Computed values

single Nb adatom at an A step (with a square microfacet) of Re(0001) by transition-state theory on RPBE with r2SCAN+rVV10's prefactor (remark: the same calculation in r2SCAN+rVV10 missed its lab check on barriers) → k_terrace per path for hopping (T = 25 °C) 1.6e+07 s⁻¹, k_terrace per path for hopping (T = 100 °C) 1.8e+08 s⁻¹, k_terrace per path for hopping (T = 250 °C) 2.7e+09 s⁻¹, k_terrace per path for hopping (T = 400 °C) 1.3e+10 s⁻¹
single Ag adatom at a densely packed step edge of Nb(110) by transition-state theory on RPBE with PBEsol's prefactor (remark: the same calculation in r2SCAN+rVV10 missed its lab check on barriers; the slab's magnetism may be an artefact) → k_terrace per path for hopping (T = 25 °C) 2.3e+08 s⁻¹, k_terrace per path for hopping (T = 100 °C) 1.3e+09 s⁻¹, k_terrace per path for hopping (T = 250 °C) 8.7e+09 s⁻¹, k_terrace per path for hopping (T = 400 °C) 2.5e+10 s⁻¹
single Bi adatom at an A step (with a square microfacet) of Pd(111) by transition-state theory on PBEsol (remark: the same calculation in r2SCAN+rVV10 missed its lab check on barriers) → k_terrace per path for hopping (T = 25 °C) 3.5e+10 s⁻¹
single Bi adatom at a densely packed step edge of Al(100) by transition-state theory on r2SCAN+rVV10 (remark: this method missed its lab check on barriers) → k_terrace per path for hopping (T = 25 °C) 15 s⁻¹, k_terrace per path for hopping (T = 100 °C) 2400 s⁻¹, k_terrace per path for hopping (T = 250 °C) 770000 s⁻¹, k_terrace per path for hopping (T = 400 °C) 1.9e+07 s⁻¹